DFT results

Task: estimate the PBEsol on HSE06 geometries result for interstitial Ni (Ni(i)) in 4H-SiC (4H polytype, charge +1, spin 1/2, about Cs symmetry, nucleus: Ni with 4 C at 1.90 to 2.07 Å and 6 Si at 2.22 to 2.37 Å, part of the defect and with the most spin) (remark: transition-metal guests' couplings missed their lab check; much of the isotropic part may be the PAW potential's error; the orbital term is left out, and may be large).
Answer: isotropic ⁶¹Ni hyperfine coupling a 20.8 MHz

Task: estimate the HSE06 result for interstitial Ni (Ni(i)) in GaN (charge +2, spin 1, about C3v symmetry, nucleus: Ni with 6 N at 2.08 to 2.33 Å and 6 Ga at 2.29 to 2.63 Å, part of the defect and with the most spin) (remark: transition-metal guests' couplings missed their lab check; much of the isotropic part may be the PAW potential's error; the orbital term is left out, and may be large).
Answer: isotropic ⁶¹Ni hyperfine coupling a 64.3 MHz

Q: What does DD-PBE0 on HSE06 geometries give for Ni incorporated on the Zn sublattice (NiZn) in ZnO (charge +1, spin 3/2, about C3v symmetry, nucleus: Ni with 4 O at 1.86 to 1.87 Å, part of the defect and with the most spin) (remark: transition-metal guests' couplings missed their lab check; much of the isotropic part may be the PAW potential's error; the orbital term is left out, and may be large)?
A: The isotropic ⁶¹Ni hyperfine coupling a is 72.9 MHz.

Q: What does HSE06 give for Ni on Si's site in diamond cubic Si (space group Fd-3m) (charge -1, spin 1/2, about Cs symmetry, nucleus: Ni with 4 Si at 2.23 to 2.27 Å, part of the defect and with the most spin) (remark: transition-metal guests' couplings missed their lab check; not the lowest state that a search found; the ground state is unsure; much of the isotropic part may be the PAW potential's error; the orbital term is left out, and may be large)?
A: The isotropic ⁶¹Ni hyperfine coupling a is 24.1 MHz.

Task: estimate the PBEsol on HSE06 geometries result for Ni incorporated on the Hf sublattice (NiHf) in baddeleyite-type HfO2 (charge +1, spin 1/2, about C1 symmetry, nucleus: Ni with 6 O at 1.84 to 2.06 Å, part of the defect, 1.95 Å from the atom with the most spin) (remark: transition-metal guests' couplings missed their lab check; a lower, rearranged state exists; the ground state is unsure; much of the isotropic part may be the PAW potential's error; the orbital term is left out, and may be large).
Answer: isotropic ⁶¹Ni hyperfine coupling a 12.2 MHz